## Sc2SnSe2S2 (space group Cm)
DFT (LDA) results
Sc2SnSe4–Sc2SnS4 mixing energy (C2/m endmembers as reference): -0.198 meV per atom